surface reaction CH$_3$CH(CH$_3$)NC(CH$_3$)NC(CH$_3$)CH$_3$* → CH$_3$CH(CH$_3$)NC(CH$_3$)N* + CH$_3$CCH$_3$* on θ-phase CuAl$_2$(101) (Al/Cu termination)
functional: harmonic transition-state theory on optB88-vdW//rev-vdW-DF2
remark: the same calculation in rev-vdW-DF2 missed its lab check on barriers
log10(k$_1$/s⁻¹), forward step, T = 200 °C: 5.4
log10(k$_1$/s⁻¹), forward step, T = 300 °C: 6.9
log10(k$_1$/s⁻¹), forward step, T = 400 °C: 8.0
300 °C reverse rate constant per site at unit coverages, log10(k/s⁻¹): 3.8
log10 of the reaction probability per gas-surface collision at 300 °C: 0.0